Formula	System	Method	Remark	Result
Al2O3 glass	reaction Al-O + HCl → Al-Cl + H-O of one molecule with one Al-O bond, product state at one 1.88 Å bond chosen for a low-energy transition state, attacked Al bonded to 5 O, leaving O bonded to 3 Al at 94° and 131° to that bond	r²SCAN+rVV10	a learned potential made the glass; other bonds change too; the molecule falls apart with no barrier; the attacked bond doesn't fully break	d(Al–O) between the attacked and leaving atoms 2.28 Å; d(Al–Cl) between the attacked atom and the Cl from the molecule 2.51 Å; distance d(Cl–H) between the molecule's Cl and the H being transferred 2.30 Å; separation between the departing oxygen and the hydrogen being transferred 0.98 Å
amorphous Al2SiO5	reaction Al-O + HF → Al-F + H-O of one molecule with one Al-O bond, at one 1.72 Å bond picked for a low transition state, with the attacked Al bonded to 4 O, and the leaving O to 1 Si and 1 Al at an angle of 121° to the bond, in the product	r²SCAN+rVV10	a learned potential made the glass; other bonds change too; the attacked bond doesn't fully break	d(Al–O) between the attacked and leaving atoms 1.88 Å; d(Al–F) between the attacked atom and the F from the molecule 1.84 Å; distance d(F–H) between the molecule's F and the H being transferred 2.58 Å; separation between the departing oxygen and the hydrogen being transferred 1.03 Å
MgAl2O4 glass	reaction Al-O + H2O → Al-OH + H-O of one molecule with one Al-O bond, final state of the reaction at one typical site: 1.78 Å bond, attacked Al with 4 O neighbors, leaving O with 3 Al neighbors, angles to the bond 112° and 117°	r²SCAN+rVV10	a learned potential made the glass; other bonds change too; the attacked bond doesn't fully break	d(Al–O) between the attacked and leaving atoms 2.09 Å; d(Al–O) between the attacked atom and the O from the molecule 1.79 Å; distance d(O–H) between the molecule's O and the H being transferred 2.96 Å; separation between the departing oxygen and the hydrogen being transferred 0.98 Å
Al3O3N glass	reaction Al-O + H2O → Al-OH + H-O of one molecule with one Al-O bond, at one 1.85 Å bond picked for a low transition state, with the attacked Al bonded to 4 O and 1 N, and the leaving O to 3 Al at angles of 132° and 139° to the bond, with the molecule beside it, before it reacts	r²SCAN+rVV10	a learned potential made the glass; other bonds change too	d(Al–O) between the attacked and leaving atoms 1.91 Å; d(Al–O) between the attacked atom and the O from the molecule 2.68 Å; distance d(O–H) between the molecule's O and the H being transferred 0.99 Å; separation between the departing oxygen and the hydrogen being transferred 2.23 Å
Zr2Al2O7 glass	reaction Al-O + H2O → Al-OH + H-O of one molecule with one Al-O bond, at one 1.82 Å bond picked as typical, with the attacked Al bonded to 5 O, and the leaving O to 1 Al and 2 Zr at angles of 108° and 136° to the bond, with the molecule beside it, before it reacts	r²SCAN+rVV10	a learned potential made the glass; other bonds change too	d(Al–O) between the attacked and leaving atoms 1.88 Å; d(Al–O) between the attacked atom and the O from the molecule 2.58 Å; distance d(O–H) between the molecule's O and the H being transferred 1.01 Å; separation between the departing oxygen and the hydrogen being transferred 1.59 Å